Formula & Symmetry & Method & Density of states N(E) averaged over approximately E$_F$ ± 0.4 eV [states/eV per atom] \\
\hline
YTiGe & P4/nmm & DFT (r2SCAN) & 0.911 \\